At the MACE-MPA-0 (machine-learned potential) level, SrMgZn2Si2 (11-20) in P-3m1 (film thickness 6.3 Å) shows a surface energy of 0.79 J m-2.

At the LDA level, CdTe (001) in Pnma (film thickness 11.5 Å) (remark: doubtful: it includes the strain energy of another functional's geometry) shows a surface energy of 0.17 J m-2.

At the r²SCAN+SOC level, Ti4CSb2 (001) in I4/mmm (film thickness 7.0 Å) shows a surface energy of 0.71 J m-2.

According to r²SCAN+SOC, Fe5Ga (100) in C2/m (film thickness 3.4 Å) has a surface energy of 2.39 J m-2.

At the MACE-MPA-0 (machine-learned potential) level, Ta3W4Mo2 (0001) in P-3m1 (film thickness 16.5 Å) shows a surface energy of 3.54 J m-2.

According to LDA, Mo2CoNiSi2 (11-20) in R3m (film thickness 5.8 Å) (remark: doubtful: it includes the strain energy of another functional's geometry) has a surface energy of 2.33 J m-2.

According to vdW-DF-cx, MgYNi2Si2 (10-10) in P-3m1 (film thickness 13.9 Å) (remark: doubtful: it includes the strain energy of another functional's geometry) has a surface energy of 2.37 J m-2.

At the r2SCAN level, SrCu3Si2 (10-10) in P6_3/mmc (film thickness 3.5 Å) shows a surface energy of 1.19 J m-2.

At the HSE06 level, PtNi2 (100) in C2/m (film thickness 15.4 Å) (remark: doubtful: it includes the strain energy of another functional's geometry) shows a surface energy of 1.58 J m-2.

According to r2SCAN, Ti5In6 (001) in Immm (film thickness 19.8 Å) has a surface energy of 1.39 J m-2.

At the PET-OMAD-S (machine-learned potential) level, the (100) surface of KP in P212121 (12.0 Å film) shows a surface energy of 0.41 J m-2.

At the HSE03 level, the (100) surface of Pd8Al2Sb in C2/m (6.6 Å film) (remark: doubtful: it includes the strain energy of another functional's geometry) shows a surface energy of 1.63 J m-2.